Calculated properties

1. splitting of surface-bound PO into adsorbed oxygen and phosphorus atoms on Ni/Si-terminated NiSi(111): rev-vdW-DF2 (remark: not checked against measurements) reaction energy relative to isolated adsorbed species, without coadsorbate interactions -0.76 eV
2. cleavage of CH₄* into CH₃* and H* on Ru(0001) with 6.9 CH₃ per nm² preadsorbed, 1.02 nm² cell: rev-vdW-DF2 (remark: not checked against measurements) reaction energy relative to isolated adsorbed species, without coadsorbate interactions 0.22 eV
3. methylated amorphous SiO2 (a model of SiOCH), with 2.8 Si-CH3 and 1.4 OH per nm², reaction O-H* + Hf(NMe2)4 → O-Hf(NMe2)3* + HNMe2 (Hf(NMe2)4 = tetrakis(dimethylamido)hafnium) at a full inhibitor layer of butylphosphonic acid (bound by BuPO3H2 + OH* → PC4H10O3* + H2O; 0.7 per nm²), 1.45 nm² cell: rev-vdW-DF2//r2SCAN+rVV10 (remark: not checked against measurements; one patch of a glass that a learned potential made; the slab may have a lower form) adsorbed-product state energy with respect to the isolated reactants -1.46 eV, ΔEr for non-interacting reactants going to non-interacting products -0.83 eV
4. Cl-transfer step from adsorbed AlCl₂ to the Mo(111) surface, AlCl₂* → AlCl* + Cl*: rev-vdW-DF2 (remark: this method puts whole depositions too far uphill) reaction energy relative to isolated adsorbed species, without coadsorbate interactions -0.28 eV
5. (0001) surface of β-Si₃N₄ with 6.0 OH and 6.0 NH groups per square nanometre, reaction N-H* + Hf(NMe2)4 → N-Hf(NMe2)3* + HNMe2 (Hf(NMe2)4 = tetrakis(dimethylamido)hafnium) at a full inhibitor layer of (dimethylamino)trimethylsilane (bound by SiMe3(NMe2) + H* → SiC3H9* + C2H7N; 2.0 per nm²), less one molecule per cell,, 1.50 nm² cell: ωB97M-V//r2SCAN+rVV10 (remark: not checked against measurements; other bonds change too; the slab has a lower form) ΔEr for non-interacting reactants going to non-interacting products -0.75 eV
6. CH₃CH(CH₃)NCH* dissociation into CH₃CH(CH₃)N* and CH* on the Al/Ni-terminated NiAl(110) surface: optB88-vdW//rev-vdW-DF2 (remark: not checked against measurements) reaction energy relative to isolated adsorbed species, without coadsorbate interactions -0.29 eV
7. Rh(111) + 1.0 Cl nm⁻² (terrace), etch step *Rh + *Cl → RhCl(g) (the Rh is an adatom, and takes Cl from the terrace), 0.99 nm² cell: r2SCAN+rVV10 (remark: not checked against measurements; its electronic state is in doubt; r2SCAN+rVV10's magnetism here may be an artefact; the open-shell product is less sure) energy of reaction with the products at infinite separation 4.25 eV, ΔE_des of the gaseous product 4.23 eV